DFT results

zinc-blende gallium monophosphide (F-43m), hydrogen in an interstitial position complexed with zinc substituting for gallium, charge -1, spin 1/2, about Cs symmetry, nucleus: P with 4 Ga at 2.36 to 2.38 Å, 2.38 Å from the atom with the most spin by HSE06 (remark: this charge is never the stable one; the isotropic part lacks core polarization) -> A_iso(³¹P) 125 MHz, anisotropic part of the ³¹P hyperfine tensor, (A∥ − a_iso)/2 13.9 MHz